{"compound": "loss of the CH₃NC(CH₃)NCH₂ ligand from Ru(CH₃NC(CH₃)NCH₂)* to the Ru(101̄5) surface, leaving Ru*", "method": "harmonic transition-state theory on rev-vdW-DF2", "remark": "this method missed its lab check on barriers; the barrier may be too low, as DFT didn't follow the whole path", "log10(k1/s⁻¹), forward step, T = 200 °C": 5.5, "log10(k1/s⁻¹), forward step, T = 300 °C": 6.7, "log10(k1/s⁻¹), forward step, T = 400 °C": 7.6, "lg(k_rev/s⁻¹) at 300 °C, site-normalised, unit coverages": 6.1}
{"compound": "dissociation of adsorbed Rh(CH₃C(O)CHC(CH₂)O)(acac) into Rh(acac)* and CH₃C(O)CHC(CH₂)O* on Rh(111)", "system": "acac: acetylacetonate", "method": "harmonic transition-state theory on RPBE//rev-vdW-DF2", "remark": "DFT didn't follow the whole path", "log10(k1/s⁻¹), forward step, T = 200 °C": 2.7, "log10(k1/s⁻¹), forward step, T = 300 °C": 4.6, "log10(k1/s⁻¹), forward step, T = 400 °C": 6.0, "lg(k_rev/s⁻¹) at 300 °C, site-normalised, unit coverages": 4.6}
{"compound": "SiClF* dissociation to SiF* + Cl* on the Ti₅Si₃(0001) surface exposing both Si and Ti", "method": "harmonic transition-state theory on RPBE//rev-vdW-DF2", "remark": "the program warned about an electronic state; its magnetic state may differ from rev-vdW-DF2's; the barrier may be too low, as DFT didn't follow the whole path", "log10(k1/s⁻¹), forward step, T = 200 °C": 9.5, "log10(k1/s⁻¹), forward step, T = 300 °C": 10.2, "log10(k1/s⁻¹), forward step, T = 400 °C": 10.7}
{"compound": "reaction Mo((CH3)3CN)2(N(CH3)2)2* + O* → Mo((CH3)3CN)2(CH3NCH2)(N(CH3)2)* + OH* on Mo(110) precovered with 9.1 O per nm²", "system": "1.75 nm² surface supercell", "method": "harmonic transition-state theory on RPBE//rev-vdW-DF2", "remark": "the layer rearranges into a higher form than its reference, and a lower one may exist; may be too fast, as any rise to the separated fragments isn't counted", "log10 of the forward rate constant in s⁻¹ at 200 °C, per site at unit coverages": -1.5, "log10 of the forward rate constant in s⁻¹ at 300 °C, per site at unit coverages": 1.0, "log10 of the forward rate constant in s⁻¹ at 400 °C, per site at unit coverages": 2.8}
{"compound": "AlH₂(N(CH₃)₂)(ads) → AlH₂(ads) + N(CH₃)₂(ads) on RhAl(110) (Al/Rh-terminated)", "method": "harmonic transition-state theory on r2SCAN+rVV10//rev-vdW-DF2", "remark": "the same calculation in rev-vdW-DF2 missed its lab check on barriers", "log10(k1/s⁻¹), forward step, T = 200 °C": 1.2, "log10(k1/s⁻¹), forward step, T = 300 °C": 2.9, "log10(k1/s⁻¹), forward step, T = 400 °C": 4.1, "lg(k_rev/s⁻¹) at 300 °C, site-normalised, unit coverages": 10.7, "base-10 logarithm of the reactive sticking coefficient at 300 °C": 0.0}
{"compound": "decomposition of surface-bound CH₃CH₂C(O)CHCCHC to surface-bound CH₃CH₂C(O)CHCCC and hydrogen adatom on Ir(211)", "method": "harmonic transition-state theory on optB88-vdW//rev-vdW-DF2", "remark": "the same calculation in rev-vdW-DF2 missed its lab check on barriers", "log10(k1/s⁻¹), forward step, T = 200 °C": 4.2, "log10(k1/s⁻¹), forward step, T = 300 °C": 5.9, "log10(k1/s⁻¹), forward step, T = 400 °C": 7.1, "lg(k_rev/s⁻¹) at 300 °C, site-normalised, unit coverages": 5.7}
{"compound": "reaction step from WCl₅* and AlH₃* to AlH₃Cl* and WCl₄* on the W(110) facet", "method": "harmonic transition-state theory on RPBE//rev-vdW-DF2", "remark": "the barrier may be far too high, as the path may not begin at the reactant's lowest pose; only an estimate, as no saddle converged", "log10 of the forward rate constant in s⁻¹ at 200 °C, per site at unit coverages": -4.0, "log10 of the forward rate constant in s⁻¹ at 300 °C, per site at unit coverages": -1.1, "log10 of the forward rate constant in s⁻¹ at 400 °C, per site at unit coverages": 1.0, "lg(k_rev/s⁻¹) at 300 °C, site-normalised, unit coverages": -9.5}
{"compound": "surface reaction SiCl₃CH₂CHCH₂_ads → CH₂CHCH₂_ads + SiCl₃_ads on NiSi₂(111), Si termination", "method": "harmonic transition-state theory on RPBE//rev-vdW-DF2", "log10(k1/s⁻¹), forward step, T = 200 °C": -2.6, "log10(k1/s⁻¹), forward step, T = 300 °C": 0.2, "log10(k1/s⁻¹), forward step, T = 400 °C": 2.2, "lg(k_rev/s⁻¹) at 300 °C, site-normalised, unit coverages": -2.4, "base-10 logarithm of the reactive sticking coefficient at 300 °C": -19.7}
{"compound": "decomposition of surface-bound Ti(CH₃)₂ to surface-bound Ti(CH₃) and CH₃ on silicon-terminated C54-TiSi₂(111)", "method": "harmonic transition-state theory on RPBE//rev-vdW-DF2", "remark": "the saddle is mainly another motion than the bond's breaking", "log10(k1/s⁻¹), forward step, T = 200 °C": 8.3, "log10(k1/s⁻¹), forward step, T = 300 °C": 9.1, "log10(k1/s⁻¹), forward step, T = 400 °C": 9.7, "lg(k_rev/s⁻¹) at 300 °C, site-normalised, unit coverages": 5.0}
{"compound": "AlH₂F* ⟶ AlHF* + H* at the Al-terminated (110) facet of γ-phase TiAl", "method": "harmonic transition-state theory on RPBE//rev-vdW-DF2", "remark": "a bond is so stretched that an adsorbate may be little more than its pieces", "log10(k1/s⁻¹), forward step, T = 200 °C": 12.1, "log10(k1/s⁻¹), forward step, T = 300 °C": 12.4, "log10(k1/s⁻¹), forward step, T = 400 °C": 12.5}
{"compound": "surface reaction CH₃N* → CH₂N* + H* on the Si-terminated IrSi(011) surface (axes b < a < c)", "method": "harmonic transition-state theory on optB88-vdW//rev-vdW-DF2", "remark": "the same calculation in rev-vdW-DF2 missed its lab check on barriers", "log10(k1/s⁻¹), forward step, T = 200 °C": 8.5, "log10(k1/s⁻¹), forward step, T = 300 °C": 9.2, "log10(k1/s⁻¹), forward step, T = 400 °C": 9.7, "lg(k_rev/s⁻¹) at 300 °C, site-normalised, unit coverages": 6.2}
{"compound": "reaction cyclo[C(CH2CH3)(Si)CHCHCHCH]* → (EtCp)* + Si* on Ni-terminated δ-Ni2Si(100) (axes b < a < c)", "method": "harmonic transition-state theory on rev-vdW-DF2", "remark": "this method missed its lab check on barriers", "log10(k1/s⁻¹), forward step, T = 200 °C": 6.0, "log10(k1/s⁻¹), forward step, T = 300 °C": 7.3, "log10(k1/s⁻¹), forward step, T = 400 °C": 8.3}